{"compound": "Ni", "space_group": "Fm-3m", "system": "Au solute atom at the (111) surface, (332) vicinal, no reconstruction, step B (close-packed, triangular microfacet), 11.3 Å terraces, Au_ad on the terrace (fcc hollow), 1 Au/7.3 Å of step", "method": "DFT-PBEsol", "magnetic moment on the Au atom [μB]": 0.1}